Calculated properties

r²SCAN+rVV10 predicts that planar-constrained hexagonal h-ZnO with 8.33% of the cations replaced by Cd (in-plane cell vectors of the wurtzite phase's (0001) plane scaled by +3% biaxial strain, one special quasi-random Zn44Cd4O48 cell) (remark: not checked against measurements) has a lattice constant a of 3.354 Å and a lattice constant c of 4.651 Å. DFT-r2SCAN predicts that tantalum at the coherent interface between Rh(111) and Ru(0001) (A = 0.75 nm² per solute, coincidence lattice of 1:1 surface meshes, azimuthal rotation 0°, Ru strained by -0.6% and -0.6%) (remark: this method missed its lab check; an idealized interface, with no sites tried inside the Ru; the host has moments that may be an artifact; the conductor would break within itself first) has a Rice-Wang change in the work of separation per solute atom (negative if embrittling) (solute on the Ru fracture surface) of 2.57 eV and a change in the work of separation per area (solute on the Ru fracture surface) of 0.55 J/m². r²SCAN+rVV10 predicts that the band of the bend of OH bonded to Si (mixed with the Si-O stretch of OH bonded to Si; the lower in wavenumber of 2 such; 2 modes per cell) at the reacting site after the step Hf-O-H* + AlMe3 → Hf-O-AlMe2* + CH4 (earlier: HfCl4 binds at O-H and loses Cl as HCl, then H2O replaces the grafted group's Cl with OH, releasing HCl (three times)) on α-cristobalite SiO2(101) surface with 4.9 single silanol groups per nm² (cell area 1.6 nm²) (remark: such values missed their lab check in r2SCAN+rVV10; the product may have lower forms) has a harmonic wavenumber (intensity-weighted mean) of 896 cm-1. DFT-r2SCAN predicts that the point defect C_O in ordered Hf0.5Zr0.5O2 (Pc, monoclinic) (2Hf+2Zr-coordinated O site (mean 2.19 Å), net spin polarization 0 μB in the +2 charge state and 1 μB in the +1 charge state, +1 state taken in its metastable configuration) (remark: it has rearranged away from the named sites; one charge is never the lowest (negative U); from an extrapolated curve; such barriers missed their lab check, and real ones can be far lower) has a classical capture barrier from the configuration-coordinate curves (electron capture at charge +2) of 0.00 eV and a Marcus capture barrier (electron capture at charge +2) of 0.00 eV. DFT-PBEsol predicts that planar-constrained hexagonal h-GaN with 16.7% of the cations replaced by In (in-plane cell vectors of the wurtzite phase's (0001) plane scaled by -2% biaxial strain, one special quasi-random Ga40In8N48 cell) (remark: not checked against measurements) has a lattice constant a of 3.176 Å and a lattice constant c of 5.763 Å. rev-vdW-DF2 gives the reaction Ru(CH3C(O)CHC(CH2)O)(acac)2* → Ru(acac)2* + CH3C(O)CHC(CH2)O* on Al/Ru-terminated RuAl(110) (acac: acetylacetonate) (remark: this method puts whole depositions too far uphill) a reaction energy (each species adsorbed separately) of -0.77 eV. DD-PBE0 on HSE06 geometries predicts that a Zn_Ga-Mg_Ga pair in β-gallium sesquioxide (C2/m, monoclinic) (charge 0, spin 1, on the Ga site with 4 O at a mean 1.84 Å and the Ga site with 6 O at a mean 2.00 Å, about C1 symmetry, nucleus: O with 1 Ga at 1.89 Å, 1 Zn at 1.98 Å and 1 Mg at 2.07 Å, with the most spin) (remark: the ground state is unsure) has an isotropic ¹⁷O hyperfine coupling a of -30.3 MHz, an axial ¹⁷O hyperfine coupling b (A∥ = a + 2b) of -61.9 MHz, a quadrupole coupling eQVzz/h of ¹⁷O of -12.2 MHz and a net spin on the atom (in its Voronoi cell) of 0.807 electrons. DD-r²SCAN predicts that the point defect C_O in hafnium(IV) oxide (HfO2) (Pca21, orthorhombic) (O site in a shell of 4 Hf, mean radius 2.18 Å, charge states +2 and +1 with net moments of 0 μB and 1 μB respectively, the +1 state being metastable) (remark: it has rearranged away from the named sites) has a mass-weighted displacement ΔQ between the charge states (+2/+1) of 3.55 amu^½ Å and a largest displacement of an atom between the charge states (+2/+1) of 0.17 Å.